DFT results

[RPBE//rev-vdW-DF2] reaction MoO2(acac)2* → MoO2(acac)* + acac* on Mo(321), acac: acetylacetonate (remark: the barrier may be far too high, as the path may not begin at the reactant's lowest pose; no saddle, as the path falls straight to the products; the top lies below the separated reactants or products): energy of the proposed path's top above the adsorbed reactant = -0.06 eV, energy of the proposed path's top relative to the gas-phase reactant = -3.60 eV